Calculated properties

At the HSE06 on r2SCAN geometries level, Se on As's site at the As core of the Lomer edge dislocation in GaAs [F-43m] (Burgers vector 1/2⟨110⟩, line along ⟨110⟩, glide plane (001), core structure: 5/7 ring, one defect per 16.0 Å of line) (remark: the same calculation in r2SCAN missed its lab check in Si; may be much too strong, as the cell's other dislocations add to the shear; includes the potential of a charged line, which depends on the cell; the crystal between the cell's cores is strongly sheared) shows a defect–dislocation interaction energy, attraction counted as positive, Fermi energy 0.28 eV above the valence band edge of 0.04 eV and a defect–dislocation interaction energy, attraction counted as positive, Fermi energy 0.69 eV above the valence band edge of 0.04 eV.
At the HSE06 on r2SCAN geometries level, interstitial Be at the Sb core of the 30° Shockley partial in GaSb [F-43m] (Burgers vector 1/6⟨112⟩, line along ⟨110⟩, glide plane (111), core structure: glide set, with its core atoms paired along the line, one defect per 17.3 Å of line) (remark: the same calculation in r2SCAN missed its lab check in Si; an electronic state is unsure) shows a binding energy to the dislocation in charge state 0 (positive = attractive) of 0.72 eV.
According to r2SCAN, Li on Ga's site at the threading mixed (a+c) dislocation in GaN [P63mc] (Burgers vector 1/3⟨11-23⟩, line along [0001], glide plane (1-100), lowest core structure found, one defect per 10.4 Å of line) (remark: this method missed its lab check in Si; may not be converged with the cell's size) has a binding energy to the dislocation (positive = attractive) for a mid-gap Fermi level, charge state 0 at the core and -2 in the bulk of 2.49 eV, a binding energy to the dislocation in charge state 0 (positive = attractive) of 3.88 eV, a binding energy to the dislocation in charge state -1 (positive = attractive) of 2.60 eV and a binding energy to the dislocation in charge state -2 (positive = attractive) of 1.85 eV.
At the HSE06 on r2SCAN geometries level, interstitial H at the threading screw (c-type) dislocation in zinc(II) oxide [P6_3mc] (Burgers vector [0001], line along [0001], lowest core structure found, one defect per 10.4 Å of line) (remark: the same calculation in r2SCAN missed its lab check in Si) shows a binding energy to the dislocation in charge state +1 (positive = attractive) of 1.63 eV.
According to HSE06 on r2SCAN geometries, Ga-site In at the Ga core of the 90° Lomer dislocation in gallium(III) phosphide [F-43m] (Burgers vector 1/2⟨110⟩, line along ⟨110⟩, glide plane (001), core structure: 5/7 ring, one defect per 15.4 Å of line) (remark: the same calculation in r2SCAN missed its lab check in Si; the crystal between the cell's cores is strongly sheared) has a defect–dislocation interaction energy, attraction counted as positive, Fermi energy 0.5 eV above the valence band edge of 0.51 eV and a defect–dislocation interaction energy, attraction counted as positive, Fermi energy 1.59 eV above the valence band edge of 0.51 eV.
At the HSE06 on r2SCAN geometries level, sulfur on the germanium site at the undissociated screw dislocation in germanium [Fd-3m] (Burgers vector 1/2⟨110⟩, line along ⟨110⟩, core structure: glide set, reconstructed with a double period, one defect per 16.1 Å of line) (remark: the same calculation in r2SCAN missed its lab check in Si; the clean core has a lower form, which was corrected for; an electronic state is unsure) shows a defect–dislocation interaction energy, attraction counted as positive, Fermi energy 0.17 eV above the valence band edge of 1.24 eV and a defect–dislocation interaction energy, attraction counted as positive, Fermi energy 0.42 eV above the valence band edge of 1.65 eV.
At the r2SCAN level, Ta substituting for Si at the Si core of an intrinsic (vacancy-type) Frank partial in carborundum [P6_3mc] (4H polytype, Burgers vector 1/4[0001], line along ⟨11-20⟩, fault plane (0001), lowest core structure found, one defect per 12.3 Å of line) (remark: this method missed its lab check in Si) shows a defect–dislocation interaction energy, attraction counted as positive, Fermi energy 0.57 eV above the valence band edge of 1.26 eV and a defect–dislocation interaction energy, attraction counted as positive, Fermi energy 1.74 eV above the valence band edge of 1.60 eV.
At the RPBE on PBEsol geometries level, Os on Nb's site at the 1/2⟨111⟩ edge dislocation in Nb [Im-3m] (Burgers vector 1/2⟨111⟩, line along ⟨112⟩, glide plane (110), one defect per 8.0 Å of line) (remark: the same calculation in r2SCAN missed its lab check in other metals; only the best place tried, as it's hardly bound or is repelled) shows a defect–dislocation interaction energy, with attraction counted as positive of 0.00 eV.
According to dielectric-dependent r2SCAN hybrid on r2SCAN geometries, Cd_Al at the Al core of the 90° Shockley partial dislocation in aluminium antimonide [F-43m] (Burgers vector 1/6⟨112⟩, line along ⟨110⟩, glide plane (111), core structure: glide set, with the double-period reconstruction, one defect per 17.5 Å of line) (remark: the same calculation in r2SCAN missed its lab check in Si; includes the potential of a charged line, which depends on the cell) has a binding energy to the dislocation in charge state -1 (positive = attractive) of 0.07 eV.
According to HSE06 on r2SCAN geometries, Ge interstitial at the 30° Shockley partial dislocation in elemental silicon [Fd-3m] (Burgers vector 1/6⟨112⟩, line along ⟨110⟩, glide plane (111), core structure: glide set, with its core atoms paired along the line, one defect per 15.4 Å of line) (remark: the same calculation in r2SCAN missed its lab check) has a binding energy to the dislocation (positive = attractive) for a mid-gap Fermi level, charge state 0 at the core and +2 in the bulk of 1.65 eV and a binding energy to the dislocation in charge state 0 (positive = attractive) of 1.75 eV.
At the HSE06 on r2SCAN geometries level, Cu_i at the As core of the perfect 60° dislocation in aluminium arsenide [F-43m] (Burgers vector 1/2⟨110⟩, line along ⟨110⟩, glide plane (111), core structure: glide set, with a 5/7 ring and a single period, one defect per 16.1 Å of line) (remark: the same calculation in r2SCAN missed its lab check in Si; includes the potential of a charged line, which depends on the cell) shows a binding energy to the dislocation in charge state +1 (positive = attractive) of 1.14 eV and a binding energy to the dislocation in charge state -1 (positive = attractive) of 2.30 eV.
At the PBEsol level, Mo_Ag at the 1/2⟨110⟩ edge dislocation in elemental silver [Fm-3m] (Burgers vector 1/2⟨110⟩, line along ⟨112⟩, glide plane (111), one defect per 9.9 Å of line) (remark: the same calculation in r2SCAN missed its lab check; only the best place tried, as it's hardly bound or is repelled) shows a defect–dislocation interaction energy, with attraction counted as positive of -0.02 eV.